DFT results

[r²SCAN+rVV10] β-Si3N4 (0001) facet functionalized with NH2 at 6.0/nm² and NH at 6.0/nm², N atom (in Cl2H3N2Si; bonded to H, N and Si) of the adsorbed product of the step N-SiCl3* + N2H4 → N-SiCl2(NHNH2)* + HCl (earlier: SiCl4 binds at N-H and loses Cl as HCl), adsorbate coverage of 0.67 per nm² (remark: the product may have lower forms): interatomic distance between bonded N and H atoms = 1.01 angstrom, N-N bond distance = 1.42 angstrom, interatomic distance between bonded N and Si atoms = 1.70 angstrom, z − z(top heavy atom of the adsorbate-free surface) = 2.2 angstrom